Calculated properties

HSE06 hybrid DFT gives WK4O5 (No. 79) (-1% biaxial strain in the (110) plane) a computed E_gap of 4.8 eV. EV93 gives Ti2FePdSb2 (I-42d) (at 2.5 GPa) a computed E_gap of 0.8 eV. DFT-LDA gives beta-tridymite SiO2 (P63/mmc) a computed E_gap of 5.3 eV. As measured, SiO2 (phase not stated) has a band gap of 9.0 eV (300 K). DFT-LDA gives Zn2WZr5 (No. 139) (-3% biaxial strain in the (110) plane) a computed E_gap of 0.0 eV. r2SCAN meta-GGA gives VRbBr6 (No. 216) a computed E_gap of 0.5 eV. HSEsol gives LiSr2AuO4 (P4/mmm) (+2% biaxial strain in the (001) plane) a computed E_gap of 2.9 eV. HSE06 hybrid DFT predicts that Sr3FeNb2O9 (P-3m1) (remark: doubtful) has a computed E_gap of 0.5 eV. r2SCAN meta-GGA predicts that Ta2In4O11 (No. 2) has a computed E_gap of 2.2 eV. PBE0-1/3 predicts that CaSbTe3 (No. 148) has a computed E_gap of 2.6 eV. HSE06@PBE gives Sn2PbCaO6 (No. 25) (at 3 GPa) a computed E_gap of 3.4 eV. v2-sregTM predicts that Nb5Ba2O9 (No. 123) has a computed E_gap of 0.0 eV. HSE06 hybrid DFT gives In2SnGeGa2Se6 (No. 38) a computed E_gap of 0.0 eV. HISS gives Al6Pd2Ni2Ca (No. 38) (on the lattice of CaNi2Pd2Ga6) a computed E_gap of 0.0 eV. HSE06 hybrid DFT predicts that MnFe5GeGa (No. 38) (+1.5% uniaxial strain along [010]) has a computed E_gap of 0.0 eV. PBEsol+DMFT predicts that VB4 (Immm) has a computed E_gap of 0.0 eV. HSE06 hybrid DFT predicts that CdRbCl3 (No. 221) (on the lattice of RbMnCl3) has a computed E_gap of 3.4 eV. HSE06 hybrid DFT gives IrRbF6 (No. 166) (on the lattice of KIrF6) a computed E_gap of 1.8 eV. PBE0 gives LiSbO2 (No. 11) a computed E_gap of 4.8 eV. GW (G0W0@PBE) gives ZrHf3O8 (No. 115) (-2% biaxial strain in the (110) plane) a computed E_gap of 5.9 eV. r2SCAN+rVV10 gives Mo2O2ICl7 (No. 1) (at 1 GPa) a computed E_gap of 0.7 eV. LAK predicts that FeTaP (No. 62) has a computed E_gap of 0.0 eV. PBEsol+DMFT predicts that VWSTe3 (No. 156) has a computed E_gap of 0.0 eV. HSE06 hybrid DFT predicts that ScCuGa2 (Cmcm) has a computed E_gap of 0.0 eV. HSE06 hybrid DFT gives AgLaCaS2Se (No. 63) (on the lattice of PbLaAgS2Se) a computed E_gap of 2.6 eV. SG4 gives In3Ga3P2As4 (P3m1) (remark: doubtful: the gap is so narrow that the bands may be crossed or inverted) a computed E_gap of 0.0 eV. vdW-DF3-opt1 gives C5H5N3O (No. 2) (at 4 GPa) a computed E_gap of 1.7 eV. GW (G0W0@r2SCAN) gives PtNiCs4Se4 (No. 8) a computed E_gap of 1.7 eV. LDA (VWN) gives UAuP2 (I4/mmm) a computed E_gap of 0.0 eV. HSE06 hybrid DFT predicts that Sc3Co2Zn (P4/mmm) (spins alternating (110) planes) has a computed E_gap of 0.0 eV. DFT (PBEsol) gives Zr3TiC2Sn2 (No. 156) (+1.2% uniaxial strain along [11-20]) a computed E_gap of 0.0 eV. HSE12s predicts that IrHf (No. 123) has a computed E_gap of 0.0 eV. rev-vdW-DF2 gives T-phase FeBiO3 (+3% uniaxial strain along [100], other dimensions held) a computed E_gap of 0.5 eV.